{"compound": "V_N carrying 2 extra H atoms near the Si₃N₄/Si(001) heterointerface", "system": "2.1 Å into the a-Si₃N₄ from interface 1", "method": "r2SCAN", "remark": "one site in one model; the defect moves or rebonds away from this site; includes a wider rearrangement of the stack; not checked against measurements", "energy of the passivation reaction with respect to free H₂ molecules, for a Fermi level at the center of the Si bandgap (negative values exothermic) [eV]": -1.25}
{"compound": "Si on Ga's site with added H near the interface of Si3N4 on the polar faces of GaN", "system": "3.3 Å into the GaN from interface 1, the Ga face, (0001), of GaN against Si3N4", "method": "r2SCAN", "remark": "one site in one model; the passivant doesn't stay bonded at the defect; not checked against measurements", "ΔE(passivation) with H₂ molecules as the source or sink of atoms, for εF at midgap in GaN (negative values exothermic) [eV]": 0.71}
{"compound": "substitutional N on the Si site with added H near the Si₄O₅N₂/Si(001) interface", "system": "depth in Si = 2.1 Å, relative to interface 1", "method": "r2SCAN", "remark": "one site in one model; includes a wider rearrangement of the stack; the passivant doesn't stay bonded at the defect; not checked against measurements", "energy of the passivation reaction with respect to free H₂ molecules, for a Fermi level at the center of the Si bandgap (negative values exothermic) [eV]": -0.87}
{"compound": "near-interfacial V_O (H added) in Al₂O₃/Ge(001)", "system": "depth 0.4 Å into a-Al₂O₃ above interface 1, the upper Ge(001) face", "method": "r2SCAN", "remark": "one site in one model; includes a wider rearrangement of the stack; not checked against measurements", "energy of the passivation reaction with respect to free H₂ molecules, for a Fermi level at the center of the Ge bandgap (negative values exothermic) [eV]": -0.88}